Simulation summary

orthorhombic Sc₅Hf₅C₂N₈ [Cmmm] / DFT (r2SCAN) / formation energy -1.92 eV atom⁻¹